crystal  symmetry  case  expt.  functional  remark  result
BaFCl  F-43m  pressure: 4 GPa  -  HSE06@PBE  -  computed band-gap energy 8.17 eV
Na2NiAs2  Cmcm  -  -  PW91  doubtful: it includes the strain energy of another functional's geometry  ΔEf -0.36 eV per atom
AuO2  Fd-3m  -  -  DFT-PBEsol  doubtful  near-Fermi-level density of states (DOS, window half-width ≈ 0.4 eV) 0.937 states/eV per atom
ordered K0.5Na0.5Cl  P-3m1  under biaxial strain of -0.75% in the (0001) plane  -  rev-vdW-DF2  -  V/N 26.0 Å3/atom
Mn3AgO6  Cc  -  -  PBE+U  -  magnetic moment 1.00 Bohr magnetons per atom
Mo3InTe3  P63/m  -0.5% biaxial strain in the (11-20) plane  -  PET-OMat-S (machine-learned potential)  -  E_strained − E_unstrained 0.368 meV per atom; mean in-plane stress σ∥ (positive = tensile) -0.469 GPa
cubic SrTiO3  Pm-3m  -  band gap 3.2 eV (cubic perovskite)  LDA (VWN)  -  computed band-gap energy 1.79 eV
ordered NiSi0.25Ge0.75  Pmn21  -  -  PET-OMat-S (machine-learned potential)  without LO-TO splitting  ω_max(Γ) 362 cm-1
MnPt4Ni3  P4mm  -  -  DFT-r2SCAN  doubtful: it includes the strain energy of another functional's geometry  ΔEf -0.21 eV per atom
SnSe2  -  free-standing 2D crystal, +6% in-plane biaxial strain  -  DFT-PBE  -  ionization energy 6.56 eV
HfNb3O8  P-4m2  pressure: 12 GPa  -  DFT-PBE  -  computed band-gap energy 0.00 eV
Hf2W2N5  C2/m  -  -  SCAN  -  near-Fermi-level density of states (DOS, window half-width ≈ 0.2 eV) 0.195 states/eV per atom